Simulation summary

[DFT-HSE06] monoclinic HfO2 (P21/c), Al on Hf's site next to Nb on Hf's site, charge +1, spin 1/2, about C1 symmetry, nucleus: O with 1 Al at 2.07 Å and 2 Hf at 2.28 to 2.32 Å, with the most spin (remark: a lower, rearranged state exists): ¹⁷O principal hyperfine coupling constant (smallest in magnitude) = 76.7 MHz, oxygen-17 hyperfine interaction tensor eigenvalue with the middle absolute value = 77.6 MHz, ¹⁷O HFC principal value Aii (greatest in magnitude) = -307 MHz, core correction A1c to the ¹⁷O Fermi-contact hyperfine coupling = 109 MHz
[DFT-HSE06] monoclinic Ga2O3, carbon at an interstitial site, charge +1, spin 1/2, about C1 symmetry, nucleus: O with 1 C at 1.40 Å and 2 Ga at 1.93 to 2.10 Å, 1.4 Å from the atom with the most spin (remark: this charge is never the stable one): ¹⁷O principal hyperfine coupling constant (smallest in magnitude) = -0.10 MHz, oxygen-17 hyperfine interaction tensor eigenvalue with the middle absolute value = -2.66 MHz, ¹⁷O HFC principal value Aii (greatest in magnitude) = -44.6 MHz, core correction A1c to the ¹⁷O Fermi-contact hyperfine coupling = 9.88 MHz
[DFT-HSE06] MgO, lithium incorporated on the magnesium sublattice, charge 0, spin 1/2, about C4v symmetry, nucleus: O with 5 Mg at 2.06 to 2.09 Å and 1 Li at 2.15 Å, 3.0 Å from the atom with the most spin, mean of 4 alike (remark: HSE06, which gave the structure, may spread the hole too far): ¹⁷O principal hyperfine coupling constant (smallest in magnitude) = 3.80 MHz, oxygen-17 hyperfine interaction tensor eigenvalue with the middle absolute value = 3.82 MHz, ¹⁷O HFC principal value Aii (greatest in magnitude) = -17.2 MHz, core correction A1c to the ¹⁷O Fermi-contact hyperfine coupling = 5.78 MHz
[DFT-HSE06] diamond (C), complex formed by oxygen on a lattice site and magnesium on a lattice site, charge +2, spin 1, about C3v symmetry, nucleus: O with 3 C at 1.58 Å and 1 Mg at 1.77 Å, part of the defect, 3.03 Å from the atom with the most spin: ¹⁷O principal hyperfine coupling constant (smallest in magnitude) = 9.95 MHz, oxygen-17 hyperfine interaction tensor eigenvalue with the middle absolute value = 9.95 MHz, ¹⁷O HFC principal value Aii (greatest in magnitude) = 10.3 MHz, core correction A1c to the ¹⁷O Fermi-contact hyperfine coupling = 0.55 MHz